DFT results

RPBE//r²SCAN+rVV10 predicts that the reaction CoCp2 → Co(C5H5)* + C5H5* (CoCp2 = bis(cyclopentadienyl)cobalt) on clean (110) facet of Mo (1.12 nm² cell) (remark: r2SCAN+rVV10 missed its lab check on barriers; from a constrained structure, not a true saddle) has an apparent barrier (transition state vs. separated reactants) of -0.88 eV. optB88-vdW//r²SCAN+rVV10 gives the reaction C6H6N* + H2 → aniline + H* at a full inhibitor layer of aniline (bound by aniline → C6H6N* + ½ H2; 2.7 per nm²) on clean (110) facet of W (1.48 nm² cell) (remark: r2SCAN+rVV10 missed its lab check on layers' densities and losses) an energy barrier with respect to the adsorbed state of 0.89 eV, an apparent barrier (transition state vs. separated reactants) of 0.79 eV, a highest barrier measured from an on-path minimum of 1.91 eV, a reaction energy to the adsorbed products, relative to the separated reactants of -0.20 eV, a reaction energy including product desorption, relative to the separated reactants of 1.74 eV and a byproduct desorption energy, E$_{des}$ of 1.94 eV. r²SCAN+rVV10 predicts that a full inhibitor layer of 1-hexene (bound by BuCHCH2 → C6H11* + ½ H2) on bare TiN(100) slab (1.78 nm² cell, 3.4 molecules per nm²) (remark: this method missed its lab check on layers' densities and losses; its electronic state is in doubt; the full layer is unfavourable at 200 °C and 100 Pa; this layer may not form) has a mean energy of reaction per molecule of -0.63 eV. transition-state theory on optB88-vdW//r²SCAN+rVV10 predicts that the reaction RuO4 → RuO3(Cl)* + O* (insertion of its Ru=O into the surface's bond to Cl, with what it took from the surface in brackets, in which further bonds part too) on Cl-covered Cu(100) (θ = 0.5 ML, fourfold hollow, c(2×2)) (1.01 nm² cell, gas at 10 Pa) (remark: r2SCAN+rVV10 missed its lab check on sticking probabilities; a higher saddle may lie on the way; the saddle may be that of another motion) has an activation energy of the reaction from the adsorbed state, from the local Arrhenius slope at 250 °C of 1.25 eV, a log10 of the surface reaction rate constant relative to the adsorbed state, k in s⁻¹, T = 250 °C of -1.7 and a log₁₀ of the forward reaction rate per surface site (s⁻¹) at 250 °C, back reaction ignored of -9.8. HSE06-D3(BJ)//r²SCAN+rVV10 gives tris(methylcyclopentadienyl)yttrium adsorbed on amorphous HfO2 with 6.7 OH per nm² (1.19 nm² cell) (remark: not checked against measurements; crowded by its periodic images; one patch of a glass that a learned potential made) an adsorption energy of the intact molecule, negative when bound of -1.71 eV. RPBE//r²SCAN+rVV10 gives the reaction C4H10O3P* → C4H9O3P + H* at a full inhibitor layer of butylphosphonic acid (bound by BuPO3H2 → PC4H10O3* + ½ H2; 4.8 per nm²) on clean (111) facet of Pt (1.67 nm² cell) (remark: r2SCAN+rVV10 missed its lab check on layers' densities and losses; other bonds change too; the reference surface relaxed to a lower form) an overall reaction energy to the desorbed, non-interacting products of 0.62 eV and a byproduct desorption energy, E$_{des}$ of -0.30 eV. r²SCAN+rVV10 gives the reaction [C4H6O2]H* + RuO4 → [C4H6O2]ORuO2(OH)* at a full inhibitor layer of butanoic acid (bound by nPrCOOH → C4H7O2* + ½ H2; 6.3 per nm²), less one molecule per cell, on clean (0001) facet of Ru (1.57 nm² cell) (remark: an unconfirmed saddle) a length of the reacting H–O bond in the transition-state structure of 1.07 Å, a length of the reacting C–O bond in the transition-state structure of 2.24 Å and a length of the reacting C–H bond in the transition-state structure of 1.59 Å. transition-state theory on optB88-vdW//r²SCAN+rVV10 predicts that the reaction O-H* + Al(iBu)3 → O-Al(iBu)2* + isobutane (Al(iBu)3 = triisobutylaluminium) at a full inhibitor layer of (dimethylamino)trimethylsilane (bound by SiMe3(NMe2) + H* → SiC3H9* + C2H7N; 0.7 per nm²) on methylated a-SiO$_{2}$ representing SiOCH, with surface densities of 2.8 nm⁻² for Si-CH$_{3}$ and 1.4 nm⁻² for OH (1.45 nm² cell, gas at 10 Pa) (remark: not checked against measurements; one patch of a glass that a learned potential made; the slab may have a lower form; with estimated vibrations) has an activation energy of the reaction from the adsorbed state, from the local Arrhenius slope at 250 °C of 1.48 eV, a log10 of the surface reaction rate constant relative to the adsorbed state, k in s⁻¹, T = 250 °C of -2.5, a log10(k$_{rev}$/s⁻¹) at 250 °C of -11.7, a log10 k in s⁻¹ for the product desorption step at 250 °C of 11.7 and a log10 of the fraction of impinging molecules that react at 250 °C of -11.4. transition-state theory on rev-vdW-DF2//r²SCAN+rVV10 gives the reaction Si-H* + Ge2H6 → Si-GeH3* + GeH4 on Si(110) slab with one H adsorbed on each Si atom of the top layer (1.25 nm² cell, gas at 10 Pa) (remark: this method missed its lab check on sticking probabilities; a lower path may exist; with estimated vibrations) an activation energy of the reaction from the adsorbed state, from the local Arrhenius slope at 250 °C of 2.20 eV, a log10 of the surface reaction rate constant relative to the adsorbed state, k in s⁻¹, T = 250 °C of -9.1 and a log10 of the fraction of impinging molecules that react at 250 °C of -23.0. transition-state theory on ωB97M-V//r²SCAN+rVV10 predicts that the reaction [C8H17O3P]H* + Hf(NMe2)4 → [C8H17O3P]Hf(NMe2)3* + HNMe2 (Hf(NMe2)4 = tetrakis(dimethylamido)hafnium) at a full inhibitor layer of octylphosphonic acid (bound by OctPO3H2 + NH2* → PC8H18O3* + NH3; 4.3 per nm²) on amorphous Si3N4 with 4.3 NH2 and 4.3 NH per nm² (1.16 nm² cell, gas at 10 Pa) (remark: not checked against measurements; from a constrained structure, not a true saddle; its edge-sharing tetrahedra may be unusually reactive; one patch of a glass that a learned potential made; the final products' energy is unknown; the slab has a lower form; with estimated vibrations) has a common logarithm of the net per-site reaction rate in s⁻¹ at 150 °C, competition from other reactions ignored of -40.9, a common logarithm of the net per-site reaction rate in s⁻¹ at 250 °C, competition from other reactions ignored of -34.4 and a common logarithm of the net per-site reaction rate in s⁻¹ at 350 °C, competition from other reactions ignored of -29.9. optB88-vdW//r²SCAN+rVV10 gives MoO2Cl2 adsorbed on a full inhibitor layer of butanethiol (bound by BuSH + OH* → C4H9S* + H2O; 5.5 per nm²) on hydroxyl-covered wurtzite ZnO(0001) (bridging OH coverage 5.6 nm⁻²) (1.44 nm² cell) (remark: not checked against measurements; the polar slab has an unscreened field) an adsorption energy of the intact molecule, negative when bound of -0.39 eV. transition-state theory on r²SCAN+rVV10 predicts that MoCl5 adsorbed on a full inhibitor layer of (dimethylamino)trimethylsilane (bound by SiMe3(NMe2) → SiC5H14N* + ½ H2; 2.0 per nm²), less one molecule per cell, on clean (111) facet of Rh (0.99 nm² cell) (remark: not checked against measurements; r2SCAN+rVV10's magnetism here may be an artefact; with estimated vibrations) has a molecular desorption activation energy from the local Arrhenius slope at 400 °C of 4.40 eV, a log10(A$_{des}$ / s⁻¹) for molecular desorption at 400 °C of 18.4, a lg(k$_{des}$/s⁻¹), molecular desorption, T = 250 °C of -24.0, a lg(k$_{des}$/s⁻¹), molecular desorption, T = 400 °C of -14.5 and a lg(k$_{des}$/s⁻¹), molecular desorption, T = 550 °C of -8.5.